DFT results

We ran LAK on r²SCAN geometries on an O atom (bonded to 2 In and 2 Zn; 3.64 Å from the defect) at an O vacancy with one H 2.8 Å away (charge -1; as H on metal; the missing O was bonded to 1 In, 1 Ga and 2 Zn; the metals nearest to the vacant site are Ga at 1.5 Å, In at 1.8 Å, Zn at 2.7 Å, Zn at 2.9 Å and Zn at 3.0 Å) in amorphous multicomponent oxide with In, Ga and Zn cations in a mole ratio of 3:1:2 (remark: such values missed their lab check; a learned potential made the glass; it may ionize in a larger cell; metals trap two of the electrons, and in HSE06 such forms are almost never as stable as charge +1; the sign means little, as η is near 1) and found that its ¹⁷O quadrupolar coupling constant C_Q is -2.13 MHz.
When an O atom (bonded to 2 Ga and 1 Zn; 3.57 Å from the defect) at interstitial H (charge -1; as a hydroxyl; nearest metals Ga at 2.4 Å, Zn at 2.7 Å, Ga at 2.8 Å, Ga at 3.0 Å and Ga at 3.0 Å) in amorphous gallium-zinc oxide (2:1 Ga:Zn) is calculated with LAK on r²SCAN geometries (remark: such values missed their lab check; a learned potential made the glass; metals trap two of the electrons), the ¹⁷O quadrupolar coupling constant C_Q is 4.22 MHz.
When an O atom (bonded to 3 Ga at 1.84 to 1.96 Å) (the higher in coupling of 2 such) in amorphous Ga2O3 (defect-free, quenched sample 6) is calculated with HSE06 on r²SCAN geometries (remark: such values missed their lab check; a learned potential made the glass), the ¹⁷O quadrupolar coupling constant C_Q is 6.18 MHz.
We ran HSE06 on r²SCAN geometries on an O atom (bonded to 3 In; 2.58 Å from the defect) at an O vacancy holding one H (charge +1; as H on metal; the missing O was bonded to 4 In; nearest metals In at 1.9 Å, In at 2.1 Å, In at 2.4 Å, In at 2.6 Å and In at 3.3 Å) in amorphous indium-zinc oxide (2:1 In:Zn) (remark: such values missed their lab check; a learned potential made the glass) and found that its ¹⁷O quadrupolar coupling constant C_Q is 4.88 MHz.
We ran r2SCAN on an O atom (bonded to 4 In; 3.94 Å from the defect) at interstitial H (charge -1; as H on metal; nearest metals In at 1.8 Å, In at 2.6 Å, In at 2.9 Å, In at 3.0 Å and In at 3.1 Å) in amorphous multicomponent oxide with In, Ga and Zn cations in a mole ratio of 10:1:1 (remark: such values missed their lab check; a learned potential made the glass; the structure isn't a minimum in HSE06; usually not the lowest form at this charge) and found that its ¹⁷O quadrupolar coupling constant C_Q is 1.73 MHz and its asymmetry parameter η of the electric field gradient tensor is 0.78.
We ran LAK on r²SCAN geometries on an O atom (bonded to 1 Ga and 2 Zn; 3.01 Å from the defect) at interstitial H (charge +1; as a hydroxyl; nearest metals Ga at 2.6 Å, Zn at 2.6 Å, In at 2.7 Å, In at 2.7 Å and In at 2.7 Å) in amorphous multicomponent oxide with In, Ga and Zn cations in a mole ratio of 2:3:1 (remark: such values missed their lab check; a learned potential made the glass; the structure isn't a minimum in HSE06; includes a lasting rearrangement of the glass) and found that its ¹⁷O quadrupolar coupling constant C_Q is 3.35 MHz.
We ran HSE06 on r²SCAN geometries on an O atom (bonded to 3 Ga at 1.85 to 1.89 Å) (the 3rd highest in coupling of 3 such) in amorphous gallium-zinc oxide (5:1 Ga:Zn) (pristine, quenched model 6) (remark: such values missed their lab check; a learned potential made the glass) and found that its ¹⁷O quadrupolar coupling constant C_Q is 5.25 MHz.
We ran LAK on r²SCAN geometries on an O atom (bonded to 4 Zn; 2.97 Å from the defect) at interstitial H (charge -1; as a hydroxyl; nearest metals Zn at 2.4 Å, Ga at 2.4 Å, Zn at 2.4 Å, Zn at 2.7 Å and Ga at 3.1 Å) in amorphous multicomponent oxide with In, Ga and Zn cations in a mole ratio of 2:1:3 (remark: such values missed their lab check; a learned potential made the glass; it may ionize in a larger cell; metals trap two of the electrons, and in HSE06 such forms are almost never as stable as charge +1) and found that its ¹⁷O quadrupolar coupling constant C_Q is 2.55 MHz.
We ran LAK on r²SCAN geometries on an O atom (bonded to 1 In and 2 Ga; 2.68 Å from the defect) at an O vacancy (charge 0; the missing O was bonded to 3 Ga; nearest metals Ga at 1.5 Å, Ga at 1.6 Å, Ga at 2.6 Å, Ga at 3.5 Å and Zn at 3.5 Å) in amorphous In-Ga-Zn oxide (In:Ga:Zn = 1:4:1) (remark: such values missed their lab check; a learned potential made the glass) and found that its ¹⁷O quadrupolar coupling constant C_Q is 4.03 MHz.
We ran LAK on r²SCAN geometries on an O atom (bonded to 1 In, 1 Ga and 2 Zn; 3.11 Å from the defect) at an O vacancy (charge +2; the missing O was bonded to 2 In and 1 Ga; nearest metals Ga at 2.0 Å, In at 2.2 Å, In at 2.5 Å, Ga at 3.3 Å and Zn at 3.6 Å) in amorphous multicomponent oxide with In, Ga and Zn cations in a mole ratio of 2:1:2 (remark: such values missed their lab check; a learned potential made the glass; includes a lasting rearrangement of the glass) and found that its ¹⁷O quadrupolar coupling constant C_Q is 1.97 MHz.
We ran LAK on r²SCAN geometries on an O atom (bonded to 4 Zn; 3.61 Å from the defect) at an O vacancy holding one H (charge -1; as H on metal; the missing O was bonded to 2 Ga and 1 Zn; nearest metals Ga at 1.4 Å, Ga at 1.6 Å, Zn at 1.7 Å, Zn at 3.2 Å and Zn at 3.3 Å) in amorphous gallium-zinc oxide (1:5 Ga:Zn) (remark: such values missed their lab check; a learned potential made the glass; it may ionize in a larger cell; metals trap two of the electrons, and in HSE06 such forms are almost never as stable as charge +1) and found that its ¹⁷O quadrupolar coupling constant C_Q is 4.24 MHz.
When an O atom (bonded to 1 Ga and 2 Zn; 3.83 Å from the defect) at an O vacancy (charge 0; the missing O was bonded to 1 Ga and 3 Zn; nearest metals Zn at 1.5 Å, Ga at 2.2 Å, Zn at 2.4 Å, Zn at 2.6 Å and Ga at 3.1 Å) in amorphous multicomponent oxide with In, Ga and Zn cations in a mole ratio of 1:3:6 is calculated with LAK on r²SCAN geometries (remark: such values missed their lab check; a learned potential made the glass; it may ionize in a larger cell; the sign means little, as η is near 1), the ¹⁷O quadrupolar coupling constant C_Q is -4.71 MHz.
We ran LAK on r²SCAN geometries on an O atom (bonded to 1 In and 2 Ga; 2.83 Å from the defect) at an O vacancy with one H 3.2 Å away (charge -1; as H on metal; the missing O was bonded to 3 Ga; the metals nearest to the vacant site are Ga at 1.6 Å, In at 1.8 Å, Ga at 2.1 Å, Ga at 3.1 Å and Ga at 3.4 Å) in amorphous indium-gallium oxide (1:5 In:Ga) (remark: such values missed their lab check; a learned potential made the glass; metals trap two of the electrons, and in HSE06 such forms are almost never as stable as charge +1) and found that its ¹⁷O quadrupolar coupling constant C_Q is -5.66 MHz.
We ran HSE06 on r²SCAN geometries on an O atom (bonded to 2 In and 2 Ga; to 2 In and 1 Ga without the defect; 3.33 Å from the defect) at interstitial H (charge -1; as H on metal; nearest metals In at 1.7 Å, Ga at 2.6 Å, In at 2.8 Å, In at 3.0 Å and In at 3.4 Å) in amorphous indium-gallium oxide (2:1 In:Ga) (remark: such values missed their lab check; a learned potential made the glass; usually not the lowest form at this charge; includes a lasting rearrangement of the glass) and found that its ¹⁷O quadrupolar coupling constant C_Q is 2.06 MHz.
When an O atom (bonded to 1 In, 1 Ga and 2 Zn; 3.02 Å from the defect) at an O vacancy with one H 2.2 Å away (charge -1; as H on metal; the missing O was bonded to 2 In and 1 Ga; the metals nearest to the vacant site are In at 1.4 Å, In at 1.9 Å, Ga at 2.9 Å, Zn at 3.0 Å and Ga at 3.1 Å) in amorphous InGaZnO4 of low density (5.53 g/cm³) is calculated with LAK on r²SCAN geometries (remark: such values missed their lab check; a learned potential made the glass; it may ionize in a larger cell; metals trap two of the electrons, and in HSE06 such forms are almost never as stable as charge +1), the ¹⁷O quadrupolar coupling constant C_Q is -3.31 MHz.
We ran r2SCAN on an O atom (bonded to 2 Ga and 1 Zn at 1.86 to 2.04 Å) in amorphous gallium-zinc oxide (1:1 Ga:Zn) (pristine, quenched model 6) (remark: such values missed their lab check; a learned potential made the glass) and found that its ¹⁷O quadrupolar coupling constant C_Q is 4.54 MHz and its asymmetry parameter η of the electric field gradient tensor is 0.43.